Calculated properties

Within HSE06 ΔSCF on r²SCAN+rVV10 geometries, a C atom (in C3H7Cl2Si; bonded to 2 H, C and Si) of reacted Si(nPr)Cl3 (split into C3H7Cl2Si (on O) and Cl (with no bond to the surface)) on amorphous Al2O3 with 7.2 OH per nm² (coverage 0.90 per nm²) (remark: not checked against measurements; one small patch, and a learned potential made the glass; the surface is metastable, as it has a lower form; other products may be lower) is found to have a core-level C 1s binding-energy shift (relative to C bonded to 2 H, C and Si in gaseous Si(nPr)Cl3) of -0.97 eV.
A C atom (in a molecule with no bond to the surface; bonded to 3 H and C) of intact adsorbed Si(nPr)Cl3 on amorphous SiO$_2$ with a surface OH density of 4.1 nm⁻² (surface concentration Γ = 0.69 nm⁻²) was studied in HSE06 ΔSCF on r²SCAN+rVV10 geometries (remark: not checked against measurements; one small patch, and a learned potential made the glass; the surface is metastable, as it has a lower form), where its core-level C 1s binding-energy shift (relative to C bonded to 3 H and C in gaseous Si(nPr)Cl3) equals -1.30 eV.
Within r²SCAN ΔSCF on r²SCAN+rVV10 geometries, a C atom (in C4H9S; bonded to 2 H and 2 C; the lower in binding energy of 2 such) of reacted BuSH (split into C4H9S (on Mo) and H (on Mo)) on bare Mo(110) (coverage 0.89 per nm²) (remark: not checked against measurements; other products may be lower) is found to have a core-level C 1s binding-energy shift (relative to C bonded to 2 H and 2 C in gaseous BuSH, 1.52 and 1.53 Å from its heavy neighbours, after adding the adsorbate-free surface's work function) of -1.21 eV, an initial-state part of the C 1s shift (relative to C bonded to 2 H and 2 C in gaseous BuSH, 1.52 and 1.53 Å from its heavy neighbours, after adding the adsorbate-free surface's work function) of 0.55 eV and a final-state (screening) part of the C 1s shift (relative to C bonded to 2 H and 2 C in gaseous BuSH, 1.52 and 1.53 Å from its heavy neighbours, after adding the adsorbate-free surface's work function) of -1.76 eV.
Within HSE06 ΔSCF on r²SCAN+rVV10 geometries, a C atom (in C2H4; bonded to 2 H and C, and to Si of the surface; one of 2 alike) of reacted C2H4 (inserted into a surface Si-Si bond) on Si(100)-(2×1):H,OH with one of each on every dimer and all OH along the same edge of the row (surface concentration Γ = 0.85 nm⁻²) (remark: not checked against measurements; other products may be lower) is found to have a core-level C 1s binding-energy shift (relative to C bonded to 2 H and C in gaseous C2H4) of -2.23 eV.
A C atom (bonded to H, C and S, and to Ru of the surface) of intact adsorbed thiophene on Ru(0001)-(2×2) with 0.25 ML of O in hcp sites (surface concentration Γ = 0.99 nm⁻²) was studied in r²SCAN ΔSCF on r²SCAN+rVV10 geometries (remark: not checked against measurements; partly dissociated, with a bond stretched by over 18%; a bond of the surface opens), where its core-level C 1s binding-energy shift (relative to C bonded to H, C and S in gaseous thiophene, after adding the adsorbate-free surface's work function) equals -1.47 eV, its initial-state part of the C 1s shift (relative to C bonded to H, C and S in gaseous thiophene, after adding the adsorbate-free surface's work function) equals 1.41 eV and its final-state (screening) part of the C 1s shift (relative to C bonded to H, C and S in gaseous thiophene, after adding the adsorbate-free surface's work function) equals -2.88 eV.
Within r²SCAN ΔSCF on r²SCAN+rVV10 geometries, a C atom (in C6H18N3Si; bonded to 3 H and N; one of 6 alike) of reacted SiH(NMe2)3 (split into C6H18N3Si (on O) and H (on Ga)) on amorphous InGaZnO4 with 6.9 OH per nm² (coverage 0.86 per nm²) (remark: not checked against measurements; one small patch, and a learned potential made the glass; the surface is metastable, as it has a lower form; other products may be lower) is found to have a core-level C 1s binding-energy shift (relative to C bonded to 3 H and N in gaseous SiH(NMe2)3) of -0.37 eV, an initial-state part of the C 1s shift (relative to C bonded to 3 H and N in gaseous SiH(NMe2)3) of 0.49 eV and a final-state (screening) part of the C 1s shift (relative to C bonded to 3 H and N in gaseous SiH(NMe2)3) of -0.86 eV.
A C atom (in C3H7Si; bonded to 3 H and C) of reacted Si(nPr)Cl3 (split into C3H7Si (on W) and 3 × Cl (on W)) on bare W(110) (coverage 0.88 per nm²) was studied in RPBE ΔSCF on r²SCAN+rVV10 geometries (remark: not checked against measurements; other products may be lower; a charge-transfer final state, so the main line may lie higher), where its core-level C 1s binding-energy shift (relative to C bonded to 3 H and C in gaseous Si(nPr)Cl3, after adding the adsorbate-free surface's work function) equals -1.47 eV.
Within PBEsol ΔSCF on r²SCAN+rVV10 geometries, a C atom (in C2H6In; bonded to 3 H and In; one of 2 alike) of reacted InMe3 (split into C2H6In (on F) and CH3 (on Hf)) on fluorinated ($\bar{1}$11) surface of monoclinic HfO$_2$ with 18.3 F atoms per nm² (surface concentration Γ = 0.76 nm⁻²) (remark: not checked against measurements; the surface is metastable, as it has a lower form; other products may be lower) is found to have a core-level C 1s binding-energy shift (relative to C bonded to 3 H and In in gaseous InMe3) of 1.02 eV.